Simulation summary

L21 HfNi₂Al, (110) facet, 4.3 Å thick layer by WC -> DOS within ~0.2 eV of EF 0.942 states/eV per atom
TaMo2Si6 in C2/m by vdW-DF3-opt1 -> DOS within ~0.2 eV of EF 0.300 states/eV per atom
Ti₃VC₂Sb₂ in P3m1, No. 156 by PBEsol -> DOS within ~0.2 eV of EF 0.508 states/eV per atom, modulus of rigidity (Hill average) 80.17 GPa, VRH Young's modulus 205.5 GPa, elastic stiffness c11 250.4 GPa, elastic stiffness c12 136.7 GPa, elastic stiffness c13 93.10 GPa
orthorhombic palladium monogermanide, (110) facet, 6.1 Å thick layer by r²SCAN+SOC -> DOS within ~0.2 eV of EF 0.451 states/eV per atom
Au₂Sn₃ in R-3c, No. 167 by LDA -> DOS within ~0.2 eV of EF 0.444 states/eV per atom
SrPdIn in P-62m, No. 189, (10-10) facet, 19.6 Å thick layer by r²SCAN+D3(BJ)-ATM (remark: doubtful) -> DOS within ~0.2 eV of EF 0.527 states/eV per atom
GdP in Fm-3m, (110) surface, 10.0 Å film by PBEsol+SOC -> DOS within ~0.2 eV of EF 0.319 states/eV per atom, highest spin moment of any atom 6.777 Bohr magnetons, maximum absolute local orbital moment 0.065 Bohr magnetons
RuIr₈, film with its surfaces parallel to the (110) planes, approximately 12 Å thick, {100} in cubic notation, with gold replacing the outermost iridium by HISS -> DOS within ~0.2 eV of EF 0.623 states/eV per atom
MnIr₅ in Cmmm, No. 65, (010) facet, 5.7 Å thick layer by PBEsol -> DOS within ~0.2 eV of EF 1.093 states/eV per atom, degree of spin polarisation around EF 21.89 %, highest spin moment of any atom 2.273 Bohr magnetons
Fe2NiAs in I-4, (100) surface, 9.1 Å film by HSE06 -> DOS within ~0.2 eV of EF 0.211 states/eV per atom, degree of spin polarisation around EF 26.46 %, highest spin moment of any atom 3.243 Bohr magnetons
Ti₃FeIr₂ in P4/mmm, No. 123, (101) facet, 8.4 Å thick layer by r²SCAN+rVV10 (remark: doubtful) -> DOS within ~0.2 eV of EF 0.646 states/eV per atom
Nb6NiCu in I4/mmm, (100) surface, 11.6 Å film by r2SCAN -> DOS within ~0.2 eV of EF 1.061 states/eV per atom
Mg₄Pd₂Ag₃ in P-3m1, No. 164, (10-10) facet, 3.9 Å thick layer by PBEsol (remark: doubtful) -> DOS within ~0.2 eV of EF 0.287 states/eV per atom
TiCoNi2Si2 in P21/m, (100) surface, 11.4 Å film by PBEsol -> DOS within ~0.2 eV of EF 0.786 states/eV per atom
Pd₂P in Fm-3m, No. 225 by HSE06 -> DOS within ~0.2 eV of EF 0.521 states/eV per atom, Fermi velocity averaged over the Fermi surface 7.589 10⁵ m/s
L12 TiIr3 in Pm-3m, (311) surface, 5.8 Å film by vdW-DF-C09 -> DOS within ~0.2 eV of EF 0.976 states/eV per atom